Computed values

* baddeleyite-type HfO2, vacancy on the O sublattice paired with a N atom occupying an O lattice site, on the O site with 4 Hf neighbours at a mean 2.20 Å and the O site with 4 Hf neighbours at a mean 2.20 Å, net spin 0 μB at charge -1 and 1 μB at charge -2, in a metastable form at charge -2: r2SCAN (remark: the pair isn't bound at some charges; one charge would lose its carrier to a band; the host also self-traps holes; such energies were too low in their lab check) vertical photoluminescence energy for hole capture at charge -2 4.08 eV
* zinc-blende ZnS, S antisite on the Zn site, net spin 0 μB at charge 0 and 1 μB at charge -1: HISS (remark: a lower electronic state was found; such values missed their lab check) vertical emission energy for radiative capture of an electron by the defect in charge state 0 0.21 eV, E_abs for electron photoemission to the conduction band from q = -1 (vertical) 2.87 eV, vertical photoluminescence energy for hole capture at charge -1 1.06 eV, E_abs for hole photoemission to the valence band from q = 0 (vertical) 3.71 eV
* GaN, vacancy on the Ga sublattice paired with a Fe atom occupying a Ga lattice site, net spin 3 μB at charge +1 and 2 μB at charge 0: HISS (remark: the spin is unsure; may be a broken-symmetry spin state; such values missed their lab check) vertical emission energy for radiative capture of an electron by the defect in charge state +1 2.21 eV, E_abs for electron photoemission to the conduction band from q = 0 (vertical) 3.50 eV, vertical photoluminescence energy for hole capture at charge 0 0.55 eV, E_abs for hole photoemission to the valence band from q = +1 (vertical) 1.85 eV
* rhombohedral LaAlO3, Bi atom occupying an Al lattice site, net spin 0 μB at charge +2 and 1 μB at charge +1: HISS (remark: one charge is never the lowest (negative U); such values missed their lab check) vertical emission energy for radiative capture of an electron by the defect in charge state +2 0.82 eV, E_abs for electron photoemission to the conduction band from q = +1 (vertical) 3.84 eV, vertical photoluminescence energy for hole capture at charge +1 2.32 eV, E_abs for hole photoemission to the valence band from q = +2 (vertical) 5.34 eV
* α-quartz SiO2, interstitial Li paired with a Mg atom occupying a Si lattice site, net spin 2 μB at charge +1 and 1 μB at charge 0: HISS (remark: the spin is unsure; such values missed their lab check) vertical emission energy for radiative capture of an electron by the defect in charge state +1 5.60 eV, E_abs for electron photoemission to the conduction band from q = 0 (vertical) 8.64 eV, vertical photoluminescence energy for hole capture at charge 0 0.34 eV, E_abs for hole photoemission to the valence band from q = +1 (vertical) 3.38 eV
* antiferrodistortive SrTiO3, Ru atom occupying a Ti lattice site, net spin 3 μB at charge +1 and 2 μB at charge 0: HSE06 (remark: depends on the cell's size; may include a distortion of the host itself; such energies were too low in their lab check) vertical emission energy for radiative capture of an electron by the defect in charge state +1 0.57 eV, E_abs for electron photoemission to the conduction band from q = 0 (vertical) 2.34 eV, vertical photoluminescence energy for hole capture at charge 0 1.02 eV, E_abs for hole photoemission to the valence band from q = +1 (vertical) 2.79 eV
* ordered Hf0.5Zr0.5O2 (space group Pc), interstitial H paired with a F atom occupying an O lattice site, on the O site with 1 Hf + 2 Zr neighbours at a mean 2.11 Å, net spin 0 μB at charge +2 and 1 μB at charge +1: DD-r²SCAN (remark: one charge is never the lowest (negative U); the pair isn't bound at some charges; the host also self-traps holes; such values missed their lab check) vertical photoluminescence energy for hole capture at charge +1 4.45 eV
* InGaZnO4 (space group P2/m), vacancy on the In sublattice paired with a Ga antisite on the Zn site, with its cations ordered, on the In site with 6 O neighbours at a mean 2.19 Å, net spin 1 μB at charge +1 and 2 μB at charge 0, in a metastable form at charge +1: HSE06 (remark: may be a broken-symmetry spin state; one charge is never the lowest (negative U); the same atoms are lower as another defect; such energies were too low in their lab check) vertical emission energy for radiative capture of an electron by the defect in charge state +1 1.29 eV, E_abs for hole photoemission to the valence band from q = +1 (vertical) 1.73 eV
* monoclinic ZrO2 (space group P21/c), As on O's site, on the O site with 4 Zr neighbours at a mean 2.21 Å, net spin 0 μB at charge +5 and 1 μB at charge +4, in a metastable form at charge +5: DD-r²SCAN (remark: it has rearranged away from the named sites; one charge is never the lowest (negative U); an unsure charge correction; such values missed their lab check) vertical emission energy for radiative capture of an electron by the defect in charge state +5 1.12 eV, E_abs for electron photoemission to the conduction band from q = +4 (vertical) 5.63 eV
* 3C-SiC (space group F-43m), Ag atom occupying a Si lattice site, net spin 2 μB at charge +1 and 3 μB at charge 0: r2SCAN (remark: such energies were too low in their lab check) vertical emission energy for radiative capture of an electron by the defect in charge state +1 1.36 eV, E_abs for electron photoemission to the conduction band from q = 0 (vertical) 1.67 eV, E_abs for hole photoemission to the valence band from q = +1 (vertical) 0.37 eV
* beta-Ga2O3 (space group C2/m), Zr on Ga's site next to a vacancy of Ga, on the Ga site with 4 O neighbours at a mean 1.84 Å and the Ga site with 4 O neighbours at a mean 1.84 Å, net spin 2 μB at charge +2 and 1 μB at charge +1: DD-r²SCAN (remark: the same atoms are lower as another defect; one charge is never the lowest (negative U); the pair isn't bound at some charges; the host also self-traps holes; such values missed their lab check) vertical photoluminescence energy for hole capture at charge +1 0.33 eV, E_abs for hole photoemission to the valence band from q = +2 (vertical) 4.63 eV
* rutile SnO2 (space group P42/mnm), Cu on Sn's site, net spin 2 μB at charge -1 and 1 μB at charge -2: HISS (remark: such values missed their lab check) vertical emission energy for radiative capture of an electron by the defect in charge state -1 0.46 eV, E_abs for electron photoemission to the conduction band from q = -2 (vertical) 2.36 eV, vertical photoluminescence energy for hole capture at charge -2 1.69 eV, E_abs for hole photoemission to the valence band from q = -1 (vertical) 3.59 eV
* diamond cubic Si (space group Fd-3m), In on Si's site next to Sn on Si's site, net spin 1 μB at charge 0 and 0 μB at charge -1: r2SCAN (remark: the pair isn't bound at some charges; such energies were too low in their lab check) vertical emission energy for radiative capture of an electron by the defect in charge state 0 0.44 eV, E_abs for electron photoemission to the conduction band from q = -1 (vertical) 0.62 eV, vertical photoluminescence energy for hole capture at charge -1 0.16 eV, E_abs for hole photoemission to the valence band from q = 0 (vertical) 0.33 eV
* diamond (C), native C interstitial, net spin 1 μB at charge +1 and 0 μB at charge 0: HISS (remark: the spin is unsure; may be a broken-symmetry spin state; such values missed their lab check) vertical emission energy for radiative capture of an electron by the defect in charge state +1 4.59 eV, E_abs for electron photoemission to the conduction band from q = 0 (vertical) 4.90 eV, vertical photoluminescence energy for hole capture at charge 0 1.12 eV, E_abs for hole photoemission to the valence band from q = +1 (vertical) 1.43 eV
* zinc-blende Si0.5Ge0.5 (space group F-43m), vacancy on the Ge sublattice paired with a B atom occupying a Ge lattice site, an ordered alloy, net spin 0 μB at charge -1 and 1 μB at charge -2, in a metastable form at charge -1: DD-r²SCAN (remark: the same atoms are lower as another defect; the spin is unsure; the pair isn't bound at some charges; such values missed their lab check) vertical emission energy for radiative capture of an electron by the defect in charge state -1 0.35 eV, E_abs for electron photoemission to the conduction band from q = -2 (vertical) 0.67 eV, vertical photoluminescence energy for hole capture at charge -2 0.43 eV, E_abs for hole photoemission to the valence band from q = -1 (vertical) 0.74 eV
* HfSiO4 (space group I41/amd), Co atom occupying a Hf lattice site, net spin 4 μB at charge -1 and 3 μB at charge -2: r2SCAN (remark: such energies were too low in their lab check) vertical emission energy for radiative capture of an electron by the defect in charge state -1 2.99 eV, E_abs for electron photoemission to the conduction band from q = -2 (vertical) 4.68 eV, vertical photoluminescence energy for hole capture at charge -2 1.32 eV, E_abs for hole photoemission to the valence band from q = -1 (vertical) 3.00 eV
* rutile TiO2, Tc atom occupying a Ti lattice site, net spin 3 μB at charge -2 and 4 μB at charge -3: HISS (remark: a lower electronic state was found; depends on the cell's size; the host also self-traps holes; such values missed their lab check) vertical photoluminescence energy for hole capture at charge -3 2.21 eV
* alpha-Al2O3 (space group R-3c), Re on Al's site, net spin 1 μB at charge -1 and 0 μB at charge -2: HISS (remark: such values missed their lab check) vertical emission energy for radiative capture of an electron by the defect in charge state -1 0.25 eV, E_abs for electron photoemission to the conduction band from q = -2 (vertical) 2.74 eV, vertical photoluminescence energy for hole capture at charge -2 6.71 eV, E_abs for hole photoemission to the valence band from q = -1 (vertical) 9.19 eV
* beta-Si3N4 (space group P63/m), Al on Si's site next to C on Si's site, net spin 1 μB at charge 0 and 0 μB at charge -1, in a metastable form at charge 0: r2SCAN (remark: such energies were too low in their lab check) vertical emission energy for radiative capture of an electron by the defect in charge state 0 3.88 eV, E_abs for hole photoemission to the valence band from q = 0 (vertical) 1.11 eV
* ZnSe, Se antisite on the Zn site, net spin 1 μB at charge +1 and 0 μB at charge 0: r2SCAN (remark: such energies were too low in their lab check) vertical emission energy for radiative capture of an electron by the defect in charge state +1 1.08 eV, E_abs for electron photoemission to the conduction band from q = 0 (vertical) 1.87 eV, E_abs for hole photoemission to the valence band from q = +1 (vertical) 0.80 eV
* bixbyite In2O3 (space group Ia-3), Tc on In's site, on the In site with 6 O neighbours at a mean 2.18 Å, net spin 2 μB at charge +2 and 3 μB at charge +1, in a metastable form at charge +2: HISS (remark: such values missed their lab check) vertical emission energy for radiative capture of an electron by the defect in charge state +2 1.46 eV, E_abs for electron photoemission to the conduction band from q = +1 (vertical) 3.51 eV
* sinoite (Si2N2O), C atom occupying a N lattice site, net spin 1 μB at charge 0 and 0 μB at charge -1: HSE06 (remark: such energies were too low in their lab check) vertical emission energy for radiative capture of an electron by the defect in charge state 0 2.96 eV, E_abs for electron photoemission to the conduction band from q = -1 (vertical) 4.89 eV, vertical photoluminescence energy for hole capture at charge -1 1.70 eV, E_abs for hole photoemission to the valence band from q = 0 (vertical) 3.64 eV
* GaAs, Sb atom occupying a Ga lattice site, net spin 0 μB at charge +2 and 1 μB at charge +1: r2SCAN (remark: such energies were too low in their lab check) vertical emission energy for radiative capture of an electron by the defect in charge state +2 0.30 eV, E_abs for electron photoemission to the conduction band from q = +1 (vertical) 0.63 eV, vertical photoluminescence energy for hole capture at charge +1 0.33 eV, E_abs for hole photoemission to the valence band from q = +2 (vertical) 0.66 eV
* wurtzite AlN (space group P63mc), Mg on Al's site next to a vacancy of Al, net spin 3 μB at charge -1 and 2 μB at charge -2: HSE06 (remark: the spin is unsure; the pair isn't bound at some charges; such energies were too low in their lab check) vertical emission energy for radiative capture of an electron by the defect in charge state -1 2.70 eV, E_abs for electron photoemission to the conduction band from q = -2 (vertical) 3.92 eV, vertical photoluminescence energy for hole capture at charge -2 1.68 eV, E_abs for hole photoemission to the valence band from q = -1 (vertical) 2.90 eV